{"formula": "InN", "sg": "F-43m", "case": "-3% biaxial strain in the (001) plane", "measured": "unstrained InN (zincblende, F-43m): band gap 0.61 eV (direct)", "xc": "HSEsol", "calculated energy gap [eV]": 0.31}
{"formula": "ferruccite (NaBF4)", "sg": "Cmcm", "xc": "HSE06@PBE", "calculated energy gap [eV]": 10.34}
{"formula": "Fe4N", "sg": "Pm-3m", "xc": "GGA-PBE", "calculated energy gap [eV]": 0.00}
{"formula": "trigonal Te", "measured": "band gap 0.33 eV (hexagonal)", "xc": "PBE+D3", "remark": "doubtful: so small a gap may close between the k-points", "calculated energy gap [eV]": 0.07}
{"formula": "rhombohedral B₆N₅As", "sg": "R32", "xc": "HSE06@PBE", "calculated energy gap [eV]": 2.31}
{"formula": "rhombohedral ordered Si₀.₅Ge₀.₅", "sg": "R3̄m", "case": "(0001) plane strained biaxially by +2%, remaining dimensions unchanged", "measured": "Si0.5Ge0.5 (alloy, amorphous): optical gap 1.45 eV (film, hydrogenated a-Si,Ge:H, about 50 at.% Ge, glow discharge, Tauc plot)", "xc": "HSE", "calculated energy gap [eV]": 0.78}
{"formula": "tetragonal SrIn₂Ag", "sg": "P4/mmm", "case": "uniaxial strain ∥ [100]: +1.5%", "xc": "GGA-PBEsol", "calculated energy gap [eV]": 0.00}
{"formula": "Li2TaNbO6", "sg": "R-3", "xc": "PW91", "calculated energy gap [eV]": 2.82}